{"compound": "Co2Pt", "system": "(001)-cut slab, thickness of about 11 Å, with substitution of the outermost Co by Rh", "method": "DFT-HSE06", "net spin moment [Bohr magnetons per atom]": 1.33}
{"compound": "ZrCo2Ni4(101) slab", "space_group": "I4/mmm, #139", "system": "3.7 Å slab", "method": "BEEF-vdW", "net spin moment [Bohr magnetons per atom]": 0.59}
{"compound": "FeIr2Rh", "system": "(100) film, about 8 Å thick ({110} on the underlying tetragonal axes)", "method": "DFT-r2SCAN", "net spin moment [Bohr magnetons per atom]": 0.96}
{"compound": "Fe5Si2Ge", "space_group": "I4/mmm, #139", "method": "DFT-PBEsol", "net spin moment [Bohr magnetons per atom]": 0.48}
{"compound": "FePt2Ni6", "space_group": "C2/m, #12", "method": "optPBE-vdW", "net spin moment [Bohr magnetons per atom]": 0.76}
{"compound": "CrGaSe3", "space_group": "Cmc21, #36", "system": "2D form, layer count 2", "method": "r2SCAN+rVV10", "net spin moment [Bohr magnetons per atom]": 0.60}
{"compound": "MnFe3", "space_group": "I4/mmm, #139", "method": "DFT-r2SCAN", "net spin moment [Bohr magnetons per atom]": 2.66}
{"compound": "Mn3V3Si2", "space_group": "Pn-3m", "method": "DFT-PBEsol", "remark": "doubtful", "net spin moment [Bohr magnetons per atom]": 0.24}
{"compound": "ErPdGa", "space_group": "Pnma, #62", "method": "DFT-HSE06", "net spin moment [Bohr magnetons per atom]": 1.03}
{"compound": "FeNiTe", "space_group": "P-3m1", "method": "DFT (LDA)", "net spin moment [Bohr magnetons per atom]": 0.77}
{"compound": "Sc2V3O8", "space_group": "C2/m, #12", "method": "r2SCAN+rVV10", "net spin moment [Bohr magnetons per atom]": 0.38}
{"compound": "CoMnS3(100) slab", "space_group": "P21/m, #11", "system": "11.3 Å slab", "method": "HISS", "net spin moment [Bohr magnetons per atom]": 0.80}
{"compound": "NbVO4", "space_group": "Cmcm, #63", "method": "DFT-HSE06", "net spin moment [Bohr magnetons per atom]": 0.33}
{"compound": "Co2PdNi", "space_group": "P-6m2", "system": "(11-20) surface, 5.1 Å film", "method": "vdW-DF2", "net spin moment [Bohr magnetons per atom]": 1.18}
{"compound": "Ba2UMnS2O4", "space_group": "I4/mmm", "method": "DFT-r2SCAN", "net spin moment [Bohr magnetons per atom]": 0.50}
{"compound": "AuCu5", "system": "(10-10)-cut slab, ~12 Å thick ({11-20} of the parent hexagonal lattice), outermost Cu replaced by Ni", "method": "DFT-r2SCAN", "net spin moment [Bohr magnetons per atom]": 0.16}
{"compound": "CaCr2O6", "space_group": "C2/m", "method": "DFT-PBEsol", "net spin moment [Bohr magnetons per atom]": 0.22}
{"compound": "Fe4Al3", "space_group": "I4/mmm", "method": "r2SCAN-L", "net spin moment [Bohr magnetons per atom]": 1.25}
{"compound": "Co3PtNi2(11-20) slab", "space_group": "P3m1, #156", "system": "6.4 Å slab", "method": "DFT-HSE06", "net spin moment [Bohr magnetons per atom]": 1.41}
{"compound": "CaMnIrGe2(100) slab", "space_group": "I-4m2, #119", "system": "4.0 Å slab", "method": "DFT (LDA)", "net spin moment [Bohr magnetons per atom]": 0.76}
{"compound": "Ag2Cu3F8", "space_group": "C2/m", "system": "(110) surface, 15.3 Å film", "method": "optPBE-vdW", "net spin moment [Bohr magnetons per atom]": 0.23}
{"compound": "ZrMnGe", "system": "(001) film, about 14 Å thick (on the ordered crystal's own axes)", "method": "SOGGA", "net spin moment [Bohr magnetons per atom]": 0.41}
{"compound": "Fe2RuIr8", "space_group": "C2/m, #12", "method": "DFT-HSE06", "remark": "not the ground state", "net spin moment [Bohr magnetons per atom]": 0.59}
{"compound": "Pd3Ni7(100) slab", "space_group": "C2/m, #12", "system": "6.4 Å slab", "method": "DFT-HSE06", "remark": "doubtful: the cells may be in different spin or electronic states, so their differences needn't come from the stated change", "net spin moment [Bohr magnetons per atom]": 0.78}